With ωB97M-V/SMD//B3LYP-D4 with no outer waters and a literature proton hydration energy, we obtain for the aqueous half-reaction [Cu(H2O)6]³⁺ + e⁻ ⇌ [Cu(H2O)6]²⁺ (remark: this method missed its lab check; the method's mean absolute error on like measurements is 0.49 V) a standard redox potential (vs. SHE) of 3.80 V.
Calculations on the aqueous half-reaction [Co(OH)4(H2O)2]⁻ + H⁺ + e⁻ ⇌ [Co(OH)3(H2O)]⁻ + 2 H2O with ωB97M-V/SMD//B3LYP-D4 with no outer waters (remark: this method missed its lab check; the method's mean absolute error on like measurements is 0.49 V) yield a standard redox potential (vs. SHE) of 1.71 V.
Calculations on the aqueous half-reaction [RuO4]⁻ + H2O + e⁻ ⇌ [RuO3(OH)2]²⁻ with ωB97M-V/SMD//B3LYP-D4 with 12 explicit outer waters (remark: the method's mean absolute error on like measurements is 0.19 V) yield a standard redox potential (vs. SHE) of 1.18 V.
Calculations on the aqueous half-reaction [VOCl(H2O)4]⁺ + e⁻ ⇌ [VCl(OH)2(H2O)3] with ωB97M-V/SMD//B3LYP-D4 with 12 explicit outer waters (remark: the method's mean absolute error on like measurements is 0.19 V) yield a standard redox potential (vs. SHE) of 0.41 V.
Calculations on the aqueous half-reaction [CrCl2(H2O)4]⁺ + e⁻ ⇌ [CrCl2(H2O)3] + H2O with PBE0-D3(BJ)/SMD//B3LYP-D4 with 12 explicit outer waters (remark: the method's mean absolute error on like measurements is 0.19 V) yield a standard redox potential (vs. SHE) of -0.26 V.
Calculations on the aqueous half-reaction [CrCl(H2O)5]²⁺ + e⁻ ⇌ [CrCl(H2O)4]⁺ + H2O with ωB97M-V/C-PCM//B3LYP-D4 with no outer waters and a literature proton hydration energy (remark: the same calculation in ωB97M-V/SMD missed its lab check) yield a standard redox potential (vs. SHE) of 0.70 V.
With ωB97M-V/SMD//B3LYP-D4 with 12 explicit outer waters, we obtain for the aqueous half-reaction [VOCl(OH)(H2O)3]⁺ + e⁻ ⇌ [VOCl(OH)(H2O)2] + H2O (remark: the method's mean absolute error on like measurements is 0.19 V) a standard redox potential (vs. SHE) of 1.41 V.
Calculations on the aqueous half-reaction [Ce(H2PO4)(H2O)8]³⁺ + e⁻ ⇌ [Ce(H2PO4)(H2O)7]²⁺ + H2O (ligand, in any protonation state: phosphate) with ωB97M-V/SMD//B3LYP-D4 with 12 explicit outer waters (remark: the method's mean absolute error on like measurements is 0.19 V) yield a standard redox potential (vs. SHE) of 2.11 V.
With LC-ωPBE-D3(BJ)/SMD//B3LYP-D4 with no outer waters and a literature proton hydration energy, we obtain for the aqueous half-reaction [Mn(OH)2(H2O)4]⁺ + e⁻ ⇌ [Mn(OH)2(H2O)3] + H2O (remark: the same calculation in ωB97M-V/SMD missed its lab check; the method's mean absolute error on like measurements is 0.44 V) a standard redox potential (vs. SHE) of 0.42 V.
Calculations on the aqueous half-reaction [Ce(C2H4O2)(OH)(H2O)7]³⁺ + e⁻ ⇌ [Ce(C2H3O2)(H2O)7]²⁺ + H2O (ligand, in any protonation state: acetate) with LC-ωPBE-D3(BJ)/SMD//B3LYP-D4 with no outer waters and a literature proton hydration energy (remark: the same calculation in ωB97M-V/SMD missed its lab check; the method's mean absolute error on like measurements is 0.44 V) yield a standard redox potential (vs. SHE) of 2.77 V.
With PBE0-D3(BJ)/SMD//B3LYP-D4 with no outer waters and a literature proton hydration energy, we obtain for the aqueous half-reaction [MoO3F(H2O)]⁻ + H2O + e⁻ ⇌ [MoOF(OH)4]²⁻ (remark: the same calculation in ωB97M-V/SMD missed its lab check; the method's mean absolute error on like measurements is 0.38 V) a standard redox potential (vs. SHE) of -1.15 V.
With ωB97M-V/SMD//B3LYP-D4 with 12 explicit outer waters, we obtain for the aqueous half-reaction [RuF5(H2O)]⁻ + e⁻ ⇌ [RuF5(H2O)]²⁻ (remark: the method's mean absolute error on like measurements is 0.19 V) a standard redox potential (vs. SHE) of 0.83 V.
Calculations on the aqueous half-reaction [VO2(OH)2]⁻ + H2O + H⁺ + e⁻ ⇌ [VO(OH)3(H2O)]⁻ with LC-ωPBE-D3(BJ)/SMD//B3LYP-D4 with no outer waters (remark: the same calculation in ωB97M-V/SMD missed its lab check; the method's mean absolute error on like measurements is 0.44 V) yield a standard redox potential (vs. SHE) of 0.24 V.
Calculations on the reduction [SnCl(OH)₄(H₂O)]⁻ + 2 H⁺ + 2 e⁻ → [SnCl(OH)₂]⁻ + 3 H₂O in aqueous solution with r2SCAN-D4/SMD//B3LYP-D4 with no outer waters (remark: the same calculation in ωB97M-V/SMD missed its lab check; the method's mean absolute error on like measurements is 0.26 V) yield a standard redox potential (vs. SHE) of 0.22 V.
With ωB97M-V/SMD//B3LYP-D4 with 12 explicit outer waters, we obtain for the reduction [SnF(OH)₄(H₂O)]⁻ + 2 H⁺ + 2 e⁻ → [SnF(OH)₂]⁻ + 3 H₂O in aqueous solution (remark: the method's mean absolute error on like measurements is 0.19 V) a standard redox potential (vs. SHE) of 0.00 V.
Calculations on the aqueous half-reaction [Co(H3SiO4)(H2O)5]²⁺ + e⁻ ⇌ [Co(H3SiO4)(H2O)5]⁺ (ligand, in any protonation state: silicate) with PBE0-D3(BJ)/SMD//B3LYP-D4 with no outer waters and a literature proton hydration energy (remark: the same calculation in ωB97M-V/SMD missed its lab check; the method's mean absolute error on like measurements is 0.38 V) yield a standard redox potential (vs. SHE) of 2.23 V.
With PBE0-D3(BJ)/SMD//B3LYP-D4 with no outer waters and a literature proton hydration energy, we obtain for the aqueous half-reaction [Cu(C2H4NO2)(H2O)4]⁺ + e⁻ ⇌ [Cu(C2H4NO2)(H2O)] + 3 H2O (ligand, in any protonation state: glycinate) (remark: the same calculation in ωB97M-V/SMD missed its lab check; the method's mean absolute error on like measurements is 0.38 V) a standard redox potential (vs. SHE) of 0.15 V.
With PBE0-D3(BJ)/SMD//B3LYP-D4 with no outer waters, we obtain for the aqueous half-reaction [Sn(C2O4)(OH)2(H2O)2] + 2 H⁺ + 2 e⁻ ⇌ [Sn(C2O4)(H2O)2] + 2 H2O (ligand, in any protonation state: oxalate) (remark: the same calculation in ωB97M-V/SMD missed its lab check; the method's mean absolute error on like measurements is 0.38 V) a standard redox potential (vs. SHE) of 0.48 V.
With PBE0-D3(BJ)/SMD//B3LYP-D4 with 12 explicit outer waters, we obtain for the aqueous half-reaction [VO(H2O)5]²⁺ + e⁻ ⇌ [V(OH)2(H2O)4]⁺ (remark: the method's mean absolute error on like measurements is 0.19 V; a structure keeps a stray imaginary mode) a standard redox potential (vs. SHE) of 0.43 V.
With r2SCAN-D4/SMD//B3LYP-D4 with 12 explicit outer waters, we obtain for the one-electron reduction of [Mo(OH)₃(H₂O)₃]⁺ to [Mo(OH)₃(H₂O)₃] in aqueous solution (remark: the method's mean absolute error on like measurements is 0.30 V) a standard redox potential (vs. SHE) of -0.66 V.
Calculations on the aqueous half-reaction [MoCl(OH)3(H2O)2] + e⁻ ⇌ [MoCl(OH)3(H2O)2]⁻ with ωB97M-V/C-PCM//B3LYP-D4 with no outer waters and a literature proton hydration energy (remark: the same calculation in ωB97M-V/SMD missed its lab check; a structure keeps a stray imaginary mode) yield a standard redox potential (vs. SHE) of -0.85 V.
Calculations on the aqueous half-reaction [SnCl4(H2O)2] + 2 e⁻ ⇌ [SnCl4]²⁻ + 2 H2O with PBE0-D3(BJ)/SMD//B3LYP-D4 with no outer waters and a literature proton hydration energy (remark: the same calculation in ωB97M-V/SMD missed its lab check; the method's mean absolute error on like measurements is 0.38 V) yield a standard redox potential (vs. SHE) of 0.17 V.
Calculations on the aqueous half-reaction [RuO4]⁻ + H2O + H⁺ + e⁻ ⇌ [RuO3(OH)(H2O)]⁻ with PBE0-D3(BJ)/SMD//B3LYP-D4 with no outer waters (remark: the same calculation in ωB97M-V/SMD missed its lab check; the method's mean absolute error on like measurements is 0.38 V) yield a standard redox potential (vs. SHE) of 0.99 V.
With PBE0-D3(BJ)/SMD//B3LYP-D4 with 12 explicit outer waters, we obtain for the reduction [Pd(OH)₅(H₂O)]⁻ + 2 H⁺ + 2 e⁻ → [Pd(OH)₃(H₂O)]⁻ + 2 H₂O in aqueous solution (remark: the method's mean absolute error on like measurements is 0.19 V) a standard redox potential (vs. SHE) of 1.45 V.